DFT results

## β-gallium oxide, Zn_Ga–V_O, q = +1, sites: O (3 Ga at 1.84–1.94 Å) and Ga (4 O at 1.84–1.87 Å)
DFT-r2SCAN results
remark: such values missed their lab check, which had only other elements
Ga 2p ΔBE (initial state, defective minus perfect crystal, 2-atom average at 3.0 Å from the defect center): 0.97 eV
Ga 2p binding energy shift relative to defect-free bulk in the initial-state approximation (single atom 4.2 Å from the defect centre): 0.28 eV